{"compound": "isolated neutral H–N diatomic system", "system": "lowest-energy electronic solution found, vs. two non-interacting atoms", "method": "scalar-relativistic Hartree-Fock", "remark": "not checked against measurements", "interaction energy (0.05 Å apart) [eV]": 1541.7, "interaction energy (0.07 Å apart) [eV]": 1002.0, "interaction energy (0.1 Å apart) [eV]": 618.2, "interaction energy (0.125 Å apart) [eV]": 449.6, "interaction energy (0.15 Å apart) [eV]": 342.3, "interaction energy (0.2 Å apart) [eV]": 214.5}
{"compound": "isolated neutral He–V diatomic system", "system": "lowest-energy electronic solution found, vs. two non-interacting atoms", "method": "scalar-relativistic ωB97M-V", "remark": "not checked against measurements", "interaction energy (2 Å apart) [eV]": 0.358, "interaction energy (2.2 Å apart) [eV]": 0.305, "interaction energy (2.4 Å apart) [eV]": 0.258}
{"compound": "an isolated pair of neutral B and Ar atoms", "system": "lowest electronic state found, relative to the separate atoms", "method": "scalar-relativistic MP2", "remark": "not checked against measurements", "interaction energy (0.07 Å apart) [eV]": 11574.2, "interaction energy (0.1 Å apart) [eV]": 6864.0, "interaction energy (0.125 Å apart) [eV]": 4838.1, "interaction energy (0.15 Å apart) [eV]": 3594.1, "interaction energy (0.2 Å apart) [eV]": 2191.3, "interaction energy (0.25 Å apart) [eV]": 1429.8}
{"compound": "isolated neutral H–Cu diatomic system", "system": "lowest-energy electronic solution found, vs. two non-interacting atoms", "method": "scalar-relativistic Hartree-Fock", "remark": "not checked against measurements", "interaction energy (0.6 Å apart) [eV]": 30.99, "interaction energy (0.7 Å apart) [eV]": 17.45, "interaction energy (0.8 Å apart) [eV]": 9.834, "interaction energy (0.9 Å apart) [eV]": 5.299, "interaction energy (1 Å apart) [eV]": 2.528, "interaction energy (1.1 Å apart) [eV]": 0.826}
{"compound": "isolated neutral Ca–Ir diatomic system", "system": "lowest-energy electronic solution found, vs. two non-interacting atoms", "method": "scalar-relativistic Hartree-Fock", "remark": "not checked against measurements", "interaction energy (0.3 Å apart) [eV]": 8772.6, "interaction energy (0.35 Å apart) [eV]": 5882.5, "interaction energy (0.4 Å apart) [eV]": 4049.3, "interaction energy (0.45 Å apart) [eV]": 2849.3, "interaction energy (0.5 Å apart) [eV]": 2055.7, "interaction energy (0.6 Å apart) [eV]": 1143.5}
{"compound": "isolated neutral Sn–La diatomic system", "system": "lowest-energy electronic solution found, vs. two non-interacting atoms", "method": "scalar-relativistic r2SCAN", "remark": "not checked against measurements", "interaction energy (0.8 Å apart) [eV]": 758.0, "interaction energy (0.9 Å apart) [eV]": 479.7, "interaction energy (1 Å apart) [eV]": 307.8, "interaction energy (1.1 Å apart) [eV]": 202.4}
{"compound": "an isolated pair of neutral O and Lu atoms", "system": "lowest electronic state found, relative to the separate atoms", "method": "scalar-relativistic PBE0", "remark": "not checked against measurements", "interaction energy (1.1 Å apart) [eV]": 23.13, "interaction energy (1.2 Å apart) [eV]": 11.06, "interaction energy (1.3 Å apart) [eV]": 3.406, "interaction energy (1.4 Å apart) [eV]": -1.441, "interaction energy (1.5 Å apart) [eV]": -4.378}
{"compound": "isolated neutral Tc–Sb diatomic system", "system": "lowest-energy electronic solution found, vs. two non-interacting atoms", "method": "scalar-relativistic MP2", "remark": "not checked against measurements", "interaction energy (2.2 Å apart) [eV]": -1.791, "interaction energy (2.4 Å apart) [eV]": -1.396}
{"compound": "isolated neutral Ar–Hg diatomic system", "system": "lowest-energy electronic solution found, vs. two non-interacting atoms", "method": "scalar-relativistic LDA", "remark": "not checked against measurements", "interaction energy (2.2 Å apart) [eV]": 1.854, "interaction energy (2.4 Å apart) [eV]": 0.880, "interaction energy (2.6 Å apart) [eV]": 0.381, "interaction energy (2.8 Å apart) [eV]": 0.133, "interaction energy (3 Å apart) [eV]": 0.016, "interaction energy (3.25 Å apart) [eV]": -0.040}
{"compound": "isolated neutral He–N diatomic system", "system": "lowest-energy electronic solution found, vs. two non-interacting atoms", "method": "scalar-relativistic PBE0", "remark": "not checked against measurements", "interaction energy (0.6 Å apart) [eV]": 21.46, "interaction energy (0.7 Å apart) [eV]": 12.03, "interaction energy (0.8 Å apart) [eV]": 7.505, "interaction energy (0.9 Å apart) [eV]": 5.328, "interaction energy (1 Å apart) [eV]": 4.254, "interaction energy (1.1 Å apart) [eV]": 3.695}
{"compound": "an isolated pair of neutral K and Tl atoms", "system": "lowest electronic state found, relative to the separate atoms", "method": "scalar-relativistic LDA", "remark": "not checked against measurements", "interaction energy (0.3 Å apart) [eV]": 8827.7, "interaction energy (0.35 Å apart) [eV]": 5945.2, "interaction energy (0.4 Å apart) [eV]": 4114.3, "interaction energy (0.45 Å apart) [eV]": 2919.4, "interaction energy (0.5 Å apart) [eV]": 2128.8, "interaction energy (0.6 Å apart) [eV]": 1210.4}
{"compound": "isolated neutral Sn–Te diatomic system", "system": "lowest-energy electronic solution found, vs. two non-interacting atoms", "method": "scalar-relativistic Hartree-Fock", "remark": "not checked against measurements", "interaction energy (0.8 Å apart) [eV]": 759.5, "interaction energy (0.9 Å apart) [eV]": 486.8, "interaction energy (1 Å apart) [eV]": 308.9, "interaction energy (1.1 Å apart) [eV]": 197.4, "interaction energy (1.2 Å apart) [eV]": 128.1, "interaction energy (1.3 Å apart) [eV]": 84.52}
{"compound": "isolated neutral As–Hg diatomic system", "system": "lowest-energy electronic solution found, vs. two non-interacting atoms", "method": "scalar-relativistic Hartree-Fock", "remark": "not checked against measurements", "interaction energy (0.35 Å apart) [eV]": 9088.5, "interaction energy (0.4 Å apart) [eV]": 6261.4, "interaction energy (0.45 Å apart) [eV]": 4427.1, "interaction energy (0.5 Å apart) [eV]": 3160.2, "interaction energy (0.6 Å apart) [eV]": 1667.0, "interaction energy (0.7 Å apart) [eV]": 950.5}
{"compound": "isolated neutral Ar–Sn diatomic system", "system": "lowest-energy electronic solution found, vs. two non-interacting atoms", "method": "scalar-relativistic CCSD(T)", "remark": "not checked against measurements", "interaction energy (0.25 Å apart) [eV]": 9403.1, "interaction energy (0.3 Å apart) [eV]": 6283.1, "interaction energy (0.35 Å apart) [eV]": 4255.8, "interaction energy (0.4 Å apart) [eV]": 2989.6, "interaction energy (0.45 Å apart) [eV]": 2173.1, "interaction energy (0.5 Å apart) [eV]": 1624.6}
{"compound": "an isolated pair of neutral H and Ir atoms", "system": "lowest electronic state found, relative to the separate atoms", "method": "scalar-relativistic CCSD(T)", "remark": "not checked against measurements; lacks spin-orbit coupling, which matters here", "interaction energy (1 Å apart) [eV]": 4.756, "interaction energy (1.1 Å apart) [eV]": 1.030, "interaction energy (1.2 Å apart) [eV]": -1.152, "interaction energy (1.3 Å apart) [eV]": -2.359}
{"compound": "isolated neutral K–Mn diatomic system", "system": "lowest-energy electronic solution found, vs. two non-interacting atoms", "method": "scalar-relativistic Hartree-Fock", "remark": "not checked against measurements", "interaction energy (3 Å apart) [eV]": 0.631, "interaction energy (3.25 Å apart) [eV]": 0.324}
{"compound": "isolated neutral Zn–Ru diatomic system", "system": "lowest-energy electronic solution found, vs. two non-interacting atoms", "method": "scalar-relativistic Hartree-Fock", "remark": "not checked against measurements", "interaction energy (2.2 Å apart) [eV]": 1.033, "interaction energy (2.4 Å apart) [eV]": 0.449}
{"compound": "isolated neutral Zn–Y diatomic system", "system": "lowest-energy electronic solution found, vs. two non-interacting atoms", "method": "scalar-relativistic PBE0", "remark": "not checked against measurements", "interaction energy (0.6 Å apart) [eV]": 1040.9, "interaction energy (0.7 Å apart) [eV]": 569.4, "interaction energy (0.8 Å apart) [eV]": 329.2, "interaction energy (0.9 Å apart) [eV]": 201.4, "interaction energy (1 Å apart) [eV]": 128.4, "interaction energy (1.1 Å apart) [eV]": 83.90}
{"compound": "an isolated pair of neutral P and Zr atoms", "system": "lowest electronic state found, relative to the separate atoms", "method": "scalar-relativistic PBE0", "remark": "not checked against measurements", "interaction energy (1.8 Å apart) [eV]": -1.055, "interaction energy (2 Å apart) [eV]": -3.464}
{"compound": "an isolated pair of neutral Zn and Mo atoms", "system": "lowest electronic state found, relative to the separate atoms", "method": "scalar-relativistic ωB97M-V", "remark": "not checked against measurements", "interaction energy (0.7 Å apart) [eV]": 580.7, "interaction energy (0.8 Å apart) [eV]": 339.7, "interaction energy (0.9 Å apart) [eV]": 209.2, "interaction energy (1 Å apart) [eV]": 133.1, "interaction energy (1.1 Å apart) [eV]": 86.25, "interaction energy (1.2 Å apart) [eV]": 56.41}
{"compound": "isolated neutral C–Tl diatomic system", "system": "lowest-energy electronic solution found, vs. two non-interacting atoms", "method": "scalar-relativistic Hartree-Fock", "remark": "not checked against measurements; lacks spin-orbit coupling, which matters here", "interaction energy (1.4 Å apart) [eV]": 11.08, "interaction energy (1.5 Å apart) [eV]": 7.077, "interaction energy (1.6 Å apart) [eV]": 3.991, "interaction energy (1.8 Å apart) [eV]": 0.376, "interaction energy (2 Å apart) [eV]": -1.179}
{"compound": "isolated neutral H–Sc diatomic system", "system": "lowest-energy electronic solution found, vs. two non-interacting atoms", "method": "scalar-relativistic MP2", "remark": "not checked against measurements", "interaction energy (0.05 Å apart) [eV]": 4310.3, "interaction energy (0.07 Å apart) [eV]": 2755.4, "interaction energy (0.1 Å apart) [eV]": 1647.3, "interaction energy (0.125 Å apart) [eV]": 1168.2, "interaction energy (0.15 Å apart) [eV]": 873.0, "interaction energy (0.2 Å apart) [eV]": 540.9}
{"compound": "isolated neutral Ar–Re diatomic system", "system": "lowest-energy electronic solution found, vs. two non-interacting atoms", "method": "scalar-relativistic PBE0", "remark": "not checked against measurements; lacks spin-orbit coupling, which matters here", "interaction energy (1.6 Å apart) [eV]": 12.68, "interaction energy (1.8 Å apart) [eV]": 6.318, "interaction energy (2 Å apart) [eV]": 3.245, "interaction energy (2.2 Å apart) [eV]": 1.784, "interaction energy (2.4 Å apart) [eV]": 1.051, "interaction energy (2.6 Å apart) [eV]": 0.642}
{"compound": "isolated neutral Ti–Os diatomic system", "system": "lowest-energy electronic solution found, vs. two non-interacting atoms", "method": "scalar-relativistic LDA", "remark": "not checked against measurements", "interaction energy (0.3 Å apart) [eV]": 9349.0, "interaction energy (0.35 Å apart) [eV]": 6243.6, "interaction energy (0.4 Å apart) [eV]": 4264.8, "interaction energy (0.45 Å apart) [eV]": 2981.5, "interaction energy (0.5 Å apart) [eV]": 2139.6, "interaction energy (0.6 Å apart) [eV]": 1169.5}